Calculated properties

H2O-based thermal ALD of rhodium from [Rh(η⁵-C5H5)(1,5-COD)] on Rh(100), doses: 10 Pa for 2 s then 100 Pa for 10 s, with 5 s purges, cod: 1,5-cyclooctadiene / a mean-field microkinetic model on optB88-vdW//rev-vdW-DF2 (worse than guessing on published processes) (remark: this model missed its lab check; the model has no sink for the precursor's carbon, so any that stays limits growth; saturation is unsure, as dense layers rebuild the surface; self-limited growth) / net Rh growth per cycle at 300 °C 1.7 atoms/nm² / net Rh growth per cycle at 400 °C 1.5 atoms/nm²